Calculated properties

With r²SCAN, we obtain for HfRhPdIn in F-43m, cubic a per-atom electron population of the occupied In(5s) states of 1.1, an occupied In 5s band center relative to the Fermi level of -6.74 eV, a per-atom electron population of the occupied In(5p) states of 2.4 and an occupied In 5p band center relative to the Fermi level of -3.43 eV.